Calculated properties

At the r²SCAN level, a Zn atom (bonded to 3 O; to 4 O without the defect; 2.53 Å from the defect) at an O vacancy holding one H (charge -1; as H on metal; the missing O was bonded to 1 In and 2 Zn; nearest metals In at 1.7 Å, Zn at 1.8 Å, Zn at 1.9 Å, Zn at 2.5 Å and Zn at 3.2 Å) in low-density amorphous InGaZnO4 (5.24 g/cm³) (remark: not checked against measurements; a learned potential made the glass; metals trap two of the electrons, and in HSE06 such forms are almost never as stable as charge +1; without the cell's charged background, about 0.2 eV higher per unit of positive charge; with the core hole its sign may differ) shows a ΔEB(Zn 1s, initial state) with respect to the pristine-film Zn average of 0.62 eV and an initial-state zinc 1s core-electron binding energy minus that of the same atom without the defect of 0.73 eV.